Simulation summary

hexagonal Nb₂Se₃ (space group P6₃/mmc) by r2SCAN+rVV10 => density 6.94 g/cm³, energy above competing phases 25 meV/atom, cohesive energy 5.35 eV/atom, states at Fermi level 0.30 per eV per atom [observed: Nb2Se3 (Mo2S3 type, P21/m): density = 7.012 g/cm³ (X-ray density, X-ray diffraction)]
orthorhombic ScMoCo₂SiAs (space group Pmn2₁) by r2SCAN+rVV10 => density 7.46 g/cm³, energy above competing phases 164 meV/atom, cohesive energy 5.27 eV/atom, states at Fermi level 0.35 per eV per atom
monoclinic AgV₂O₆ (space group C2/c) by r2SCAN+U => density 3.85 g/cm³, energy above competing phases 32 meV/atom
rhombohedral Zn₄TeS₃ (space group R3m) by r²SCAN => density 4.65 g/cm³, energy above competing phases 64 meV/atom, cohesive energy 2.93 eV/atom
CsSi25As3 (space group P3m1) by r²SCAN => density 2.86 g/cm³, energy above competing phases 82 meV/atom, cohesive energy 4.35 eV/atom, states at Fermi level 0.19 per eV per atom
fergusonite YNbO4 (space group C2/c) by PBEsol => density 5.63 g/cm³, energy above competing phases -102 meV/atom [observed: density = 5.57 g/cm³ (β-fergusonite, calculated from cell)]
tetragonal YScRh₂Te₂ (space group P4̄m2) by r2SCAN+rVV10 => density 7.64 g/cm³, energy above competing phases 15 meV/atom, cohesive energy 5.41 eV/atom
Zn3Ga2Ge3As8 (space group P-4) by r2SCAN+rVV10 => density 5.36 g/cm³, energy above competing phases 4 meV/atom, cohesive energy 3.25 eV/atom
CsYTe2 (space group R-3m) by r²SCAN => density 4.97 g/cm³, energy above competing phases -72 meV/atom, cohesive energy 4.00 eV/atom
trigonal ZrMo₃O₈ (space group P3̄m1) by r²SCAN => density 6.07 g/cm³, energy above competing phases 46 meV/atom, cohesive energy 6.25 eV/atom
NiSbO4 (space group I41md) by r²SCAN => density 6.44 g/cm³, energy above competing phases 30 meV/atom, cohesive energy 4.43 eV/atom, states at Fermi level 0.07 per eV per atom
RbTa2S4 (space group Pmmn) by r²SCAN => density 5.81 g/cm³, energy above competing phases -26 meV/atom, cohesive energy 5.49 eV/atom, states at Fermi level 0.33 per eV per atom